DFT results

KAlBiH (space group P3m1) / r²SCAN / formation energy: -0.36 eV per atom
NiTe2 (nickel telluride) (space group Pa-3), on the lattice of PdTe2 / r²SCAN / mean distance to the nearest neighbour: 2.763 Å / mean distance from the Ni site to its 6 nearest neighbours: 2.763 Å
NiAgIr6 intermetallic (space group P4/mmm) / HSE / density of states within about 0.2 eV of the Fermi level: 0.619 states/eV per atom / spin polarisation near the Fermi level: -30.94 % / shear modulus (Hill average): 123.6 GPa / Young's modulus (Hill average): 325.9 GPa / elastic constant C11: 419.5 GPa / elastic constant C12: 248.5 GPa
Ni4CoSn intermetallic (space group C2/m) / GGA-PBEsol / formation energy: -0.08 eV per atom
ThMn2Si2 (space group I4/mmm), spins parallel / HSEsol / density of states within about 0.4 eV of the Fermi level: 0.414 states/eV per atom / spin polarisation near the Fermi level: -45.49 % / largest spin moment on one atom: 3.381 μB; vs measured: ThMn2Si2 (tetragonal, I4/mmm): ordered moment = 1.75 μB (for Mn)
B4P3Bi (space group Amm2) / DFT-LDA / volume: 13.2 Å³ per atom
InAl3AsPSb2 (space group I212121) / GW (G₀W₀@r²SCAN) / theoretical smallest direct gap: 1.852 eV
SrScAgTe3 (strontium scandium silver telluride) (space group Cmcm) / GGA-PBEsol / formation energy: -1.10 eV per atom
AuGeSb (space group F-43m), +3% uniaxial strain along [110], other dimensions held / HSE12s / density of states within about 0.2 eV of the Fermi level: 0.208 states/eV per atom / mean Fermi velocity: 8.489 10⁵ m/s
Sr2RuS4 (strontium ruthenium sulfide) (space group I4/mmm), at 1 GPa / SCAN+rVV10 / volume: 22.2 Å³ per atom
Sr2GeO4 (space group P2_1/c) / HSE / theoretical smallest direct gap: 5.503 eV
Sn3Ca2Sr2GeN4 (space group Pm) / DFT-LDA (remark: doubtful: it includes the strain energy of another functional's geometry) / formation energy: -0.91 eV per atom